First-principles data

CsMo3Te3 (space group P63/m) by r²SCAN -> density 6.26 g/cm³, cohesive energy 4.11 eV/atom
cubic Co3Al3Si4 (space group Im-3m, #229) by r²SCAN -> density 4.73 g/cm³, energy above competing phases 41 meV/atom, cohesive energy 4.71 eV/atom, states at Fermi level 0.27 per eV per atom
AgInP4S6 (space group P3) by r²SCAN -> density 2.84 g/cm³, energy above competing phases 31 meV/atom, cohesive energy 3.38 eV/atom
triclinic (PH4)Cl·3HF (space group P1, #1) by r2SCAN+rVV10 -> density 1.65 g/cm³, energy above competing phases 21 meV/atom, cohesive energy 2.97 eV/atom
monoclinic CAsOF7 (space group Cm, #8) by rev-vdW-DF2 -> density 2.79 g/cm³, energy above competing phases 26 meV/atom
CuCoO2 delafossite by r2SCAN+U -> density 6.51 g/cm³, energy above competing phases -16 meV/atom
tetragonal ScMgAl2 (space group P4/mmm, #123) by r2SCAN+rVV10 -> density 2.76 g/cm³, energy above competing phases 37 meV/atom, cohesive energy 3.74 eV/atom, states at Fermi level 0.29 per eV per atom
tetragonal NbVAl2 (space group P4/mmm, #123) by r²SCAN -> density 5.27 g/cm³, cohesive energy 4.90 eV/atom, states at Fermi level 0.353 per eV per atom